Computed values

Compound, Space group, System, Theory, Result
GaAl2As3, Cmc21, "(100) surface, 12.0 Å film", PBEsol+D3(BJ), electron affinity 3.87 eV
intermetallic Mg3HfZr12, #123, "neutral Hf-on-Mg antisite defect (Hf_Mg) (site 2 of 2), 32-atom simulation cell", HSE, density of states N(E) averaged over approximately E_F ± 0.4 eV 0.907 states/eV per atom
LaPtSbO6, P312, "(11-20) surface, 7.9 Å film", r²SCAN, IP 6.15 eV
intermetallic Co4NiPd3, #187, -, PET-OMat-S (machine-learned potential), Debye temperature from elastic constants 380.9 K